crystal; symmetry; theory; V/N [Å³ per atom]
Ba14SrIr; Imm2; r²SCAN; 60.5
hexagonal Ba3MgH8; P6_3mc; r²SCAN; 15.1